First-principles data

We ran r2SCAN+rVV10 on C3H6ClN3O4 (space group #36) and found that its elastic constant (C44) is 13.0 GPa, its elastic constant (C55) is 8.1 GPa and its elastic constant (C66) is 12.8 GPa.

We ran r2SCAN on Nb12IrIn3 (space group #47) and found that its absorption of a small sphere in water (400 to 700 nm) is 12 μm²/μm³ and its absorption of a small sphere in water (700 to 1350 nm) is 3.6 μm²/μm³.

When ScHfAu2Ga2 (space group #187) is calculated with r2SCAN, the absorption of a small sphere in water (400 to 700 nm) is 14 μm²/μm³ and the absorption of a small sphere in water (700 to 1350 nm) is 5.3 μm²/μm³.

When Ba5Zn4In (space group #123) is calculated with r2SCAN, the colour CIELAB (L*) is 83, the colour CIELAB (a*) is -3, the colour CIELAB (b*) is -2 and the colour CIELAB (C*) is 4.